DFT results

At the r²SCAN level, NiAl (Pm-3m) (under (110)[1-11] shear, all other stress components relaxed) shows a strain normal to the shear plane at 33.9% shear strain of 4.1 %, a strain normal to the shear plane at 35% shear strain of 4.2 %, a strain normal to the shear plane at 36.8% shear strain of 4.5 % and a strain normal to the shear plane at 38.5% shear strain of 4.7 %.

According to r²SCAN, La2O3 (P-3m1) (A-type structure, in shear on (11-20) along [0001], other stresses relaxed) (remark: the indices depend on the axes' setting, which may be turned 180° about c from the usual one) has a strain normal to the shear plane at 21% shear strain of 3.0 %, a strain normal to the shear plane at 24.5% shear strain of 3.7 %, a strain normal to the shear plane at 28% shear strain of 4.2 %, a strain normal to the shear plane at 31.5% shear strain of 4.8 %, a strain normal to the shear plane at 35% shear strain of 5.8 % and a strain normal to the shear plane at 36.8% shear strain of 6.4 %.

According to r²SCAN, a periodically ordered alloy containing 1 Al_Ga per 8 Ga lattice sites in GaN (P6_3mc) (B4 parent lattice, cell formula Ga7AlN8, cell symmetry P3m1, total charge 0, shear plane (10-10), shear direction [-12-10], all other stresses zero) has a strain normal to the shear plane at 1.4% shear strain of 0.0 %, a strain normal to the shear plane at 3.5% shear strain of 0.1 %, a strain normal to the shear plane at 7% shear strain of 0.4 %, a strain normal to the shear plane at 10.5% shear strain of 0.8 %, a strain normal to the shear plane at 14% shear strain of 1.3 % and a strain normal to the shear plane at 17.5% shear strain of 1.9 %.

At the r²SCAN level, a periodically ordered alloy containing 1 Zn_Ga per 8 Ga lattice sites in GaAs (F-43m) (F-43m Ga7ZnAs8 cell, zero net charge, (111)[11-2] shear deformation with all other strains free to relax) shows a strain normal to the shear plane at 42% shear strain of -1.5 % and a strain normal to the shear plane at 45.5% shear strain of -1.9 %.

At the r²SCAN level, Al2O3 (R-3c) (corundum-type, isotropic in-plane tensile strain in (10-10), zero stress normal to the plane) (remark: past the first instability in r2SCAN) shows an out-of-plane strain at 9.4% biaxial strain of -4.1 %, an out-of-plane strain at 9.8% biaxial strain of -4.3 %, an out-of-plane strain at 10% biaxial strain of -4.3 %, an out-of-plane strain at 10.2% biaxial strain of -4.4 %, an out-of-plane strain at 10.5% biaxial strain of -4.4 % and an out-of-plane strain at 11% biaxial strain of -4.2 %.

According to r²SCAN, Ge (Fd-3m) ((100) equi-biaxial tensile straining with free Poisson relaxation perpendicular to the plane) has an out-of-plane strain at 12% biaxial strain of -9.8 %, an out-of-plane strain at 14% biaxial strain of -12.3 %, an out-of-plane strain at 16% biaxial strain of -15.5 %, an out-of-plane strain at 17.3% biaxial strain of -17.7 %, an out-of-plane strain at 18% biaxial strain of -18.9 % and an out-of-plane strain at 19% biaxial strain of -21.6 %.

At the r²SCAN level, Si (Fd-3m) (constant hydrostatic P = −2 GPa, (111)[11-2] shear, other σ_ij relaxed, stress and strain referenced to the state under P alone) shows a strain normal to the shear plane at 21% shear strain of 0.1 %, a strain normal to the shear plane at 24.5% shear strain of 0.0 %, a strain normal to the shear plane at 28% shear strain of -0.3 %, a strain normal to the shear plane at 31.5% shear strain of -0.5 %, a strain normal to the shear plane at 35% shear strain of -0.9 % and a strain normal to the shear plane at 38.5% shear strain of -1.3 %.

At the r²SCAN level, Mo (Im-3m) (in biaxial tension in (111), equal strains in the plane, free along its normal) (remark: past the first instability in r2SCAN) shows an out-of-plane strain at 6% biaxial strain of -4.6 %, an out-of-plane strain at 8% biaxial strain of -5.6 %, an out-of-plane strain at 10% biaxial strain of -6.6 %, an out-of-plane strain at 12% biaxial strain of -7.6 %, an out-of-plane strain at 14% biaxial strain of -8.4 % and an out-of-plane strain at 16% biaxial strain of -9.3 %.

At the r²SCAN level, TaN (P-6m2) (WC-type, equibiaxial tensile strain in the (10-10) plane, relaxed along the plane normal) shows an out-of-plane strain at 0.8% biaxial strain of -0.4 %, an out-of-plane strain at 2% biaxial strain of -1.0 %, an out-of-plane strain at 4% biaxial strain of -1.9 %, an out-of-plane strain at 6% biaxial strain of -2.7 %, an out-of-plane strain at 8% biaxial strain of -3.5 % and an out-of-plane strain at 10% biaxial strain of -4.2 %.

At the r²SCAN level, InP (F-43m) (under (110)[001] shear, all other stress components relaxed) shows a strain normal to the shear plane at 1.4% shear strain of 0.0 %, a strain normal to the shear plane at 3.5% shear strain of 0.0 %, a strain normal to the shear plane at 7% shear strain of 0.0 %, a strain normal to the shear plane at 10.5% shear strain of 0.1 %, a strain normal to the shear plane at 14% shear strain of 0.2 % and a strain normal to the shear plane at 17.5% shear strain of 0.4 %.

According to r²SCAN, SiO2 (P3121) (α-quartz structure, in biaxial tension in (10-10), equal strains in the plane, free along its normal) has an out-of-plane strain at 14% biaxial strain of -8.6 %, an out-of-plane strain at 16% biaxial strain of -10.4 %, an out-of-plane strain at 18% biaxial strain of -12.2 %, an out-of-plane strain at 20% biaxial strain of -14.0 %, an out-of-plane strain at 22% biaxial strain of -15.5 % and an out-of-plane strain at 22.5% biaxial strain of -15.7 %.

According to r²SCAN, NbN (Fm-3m) (under (111)[11-2] shear, all other stress components relaxed) (remark: in r2SCAN the structure is unstable, or nearly so, even before it's strained) has a strain normal to the shear plane at 1.4% shear strain of 0.0 %, a strain normal to the shear plane at 3.5% shear strain of 0.1 %, a strain normal to the shear plane at 7% shear strain of 0.7 %, a strain normal to the shear plane at 8.8% shear strain of 1.2 %, a strain normal to the shear plane at 9.4% shear strain of 1.5 % and a strain normal to the shear plane at 10.5% shear strain of 2.1 %.

According to r²SCAN, CeO2 (Fm-3m) (fluorite, sheared on the (001) plane in the [110] direction, all other stresses relaxed to zero) (remark: past the first instability in r2SCAN) has a strain normal to the shear plane at 24.5% shear strain of 2.0 %, a strain normal to the shear plane at 28% shear strain of 2.7 %, a strain normal to the shear plane at 29.8% shear strain of 3.0 %, a strain normal to the shear plane at 31.5% shear strain of 3.4 % and a strain normal to the shear plane at 35% shear strain of 4.2 %.

At the r²SCAN level, HfO2 (P21/c) (baddeleyite structure, axes a < b < c, β = 100°, in biaxial tension in (010), equal strains in the plane, free along its normal) (remark: past the first instability in r2SCAN) shows an out-of-plane strain at 5% biaxial strain of -4.1 %, an out-of-plane strain at 6% biaxial strain of -4.9 %, an out-of-plane strain at 7% biaxial strain of -5.8 % and an out-of-plane strain at 8% biaxial strain of -6.8 %.

At the r²SCAN level, ZnO (P6_3mc) (wurtzite, (10-11)[-12-10] shear, all other stress components relaxed) shows a strain normal to the shear plane at 31.5% shear strain of 1.2 %.

According to r²SCAN, Ta (Im-3m) (under (112)[11-1] shear, all other stress components relaxed) has a strain normal to the shear plane at 1.4% shear strain of -0.1 %, a strain normal to the shear plane at 3.5% shear strain of -0.3 %, a strain normal to the shear plane at 7% shear strain of -0.5 %, a strain normal to the shear plane at 8.8% shear strain of -0.6 %, a strain normal to the shear plane at 9.6% shear strain of -0.8 % and a strain normal to the shear plane at 10.5% shear strain of -0.9 %.